formula, case, theory, remark, ν̃_harm [cm^-1]
(101) surface of α-cristobalite SiO2 with 4.9 Q³ silanols/nm², "band of the Mo-Cl stretch of Cl bonded to Mo (one mode per cell) at the reacting site after the step O-MoCl4* + BEt3 → O-MoEtCl3* + BEt2Cl (earlier: MoCl5 binds at O-H and loses Cl as HCl), simulation cell of 1.6 nm²", rev-vdW-DF2, "such values missed their lab check in r2SCAN+rVV10; the product may have lower forms; less sure, as it couples to atoms that were held", 327